Calculated properties

* RbInS2 (space group I4/mcm): TASK (remark: doubtful) electron band mass 0.42 m0
* thallium cadmium lead bromide Tl2CdPbBr6 (space group R3): r2SCAN electron band mass 0.41 m0
* Rb2Hg2TeSe (space group C2/m): optPBE-vdW electron band mass 0.31 m0
* MgSiPSb (space group I212121): PBEsol electron band mass 0.21 m0
* ordered Cs0.75Rb1.25Te (space group Pm): r2SCAN+D3(BJ) electron band mass 0.29 m0
* ScNa2BO4 (space group I-4): r2SCAN electron band mass 0.55 m0
* YLi5F8 (space group I-4m2): r2SCAN+SOC electron band mass 0.75 m0
* Mg5S3Te2 (space group Imm2): MS0 electron band mass 0.26 m0